First-principles data

r2SCAN+U gives Rb4AgPu3O12 [I4/m] a per-atom electron population of the occupied Pu(5f) states of 4.8, a band center ε_5f − E_VBM of occupied Pu states of -2.07 eV, a per-atom electron population of the occupied O(2p) states of 4.6 and a band center ε_2p − E_VBM of occupied O states of -2.48 eV.
r2SCAN+U predicts that tetragonal Cu2BiNaF8 [I422] has a per-atom electron population of the occupied Bi(6s) states of 1.9, a band center ε_6s − E_VBM of occupied Bi states of -6.95 eV, a per-atom electron population of the occupied Bi(6p) states of 0.9, a band center ε_6p − E_VBM of occupied Bi states of -4.07 eV, a per-atom electron population of the occupied Cu(3d) states of 9.1 and a band center ε_3d − E_VBM of occupied Cu states of -2.73 eV.
DFT-r2SCAN gives tetragonal Ag4Cu [I4/mmm] a per-atom electron population of the occupied Cu(3d) states of 9.8, an occupied Cu 3d band center relative to the Fermi level of -2.50 eV, a per-atom electron population of the occupied Ag(4d) states of 9.9 and an occupied Ag 4d band center relative to the Fermi level of -4.88 eV.
DFT-r2SCAN predicts that trigonal praseodymium oxysulfide (Pr2O2S) [P-3m1] has a per-atom electron population of the occupied Pr(5d) states of 1.4, a band center ε_5d − E_VBM of occupied Pr states of -2.39 eV, a per-atom electron population of the occupied O(2p) states of 4.8, a band center ε_2p − E_VBM of occupied O states of -2.09 eV, a per-atom electron population of the occupied S(3p) states of 4.8 and a band center ε_3p − E_VBM of occupied S states of -1.15 eV.